First-principles data

La4LuSc3O12 (P-1), +4.5% shear strain between [010] and [100] by mBJ -> theoretical band gap E_g 4.15 eV
Ni6CdAlC2 (P4/mmm) by PBE -> theoretical band gap E_g 0.00 eV
PbCd₂SSe₂ (#164) by HSEsol -> theoretical band gap E_g 0.77 eV
VSn₄S₉Se (#156), (0001)-plane biaxial strain: +2.4%, cell clamped out of plane by PBE+D3(BJ) -> theoretical band gap E_g 0.00 eV
Pb₂SnSe₂Te (#71) by PBE+SOC (remark: doubtful: the gap is so narrow that the bands may be crossed or inverted) -> theoretical band gap E_g 0.14 eV
PbGeSe2 (P4mm) by HSEsol -> theoretical band gap E_g 0.47 eV
Zn3Sb2S2Cl8 (C2/m) by HSE06@PBE -> theoretical band gap E_g 3.61 eV
CdPb₆Se₂Te₅ (#160) by LDA -> theoretical band gap E_g 0.22 eV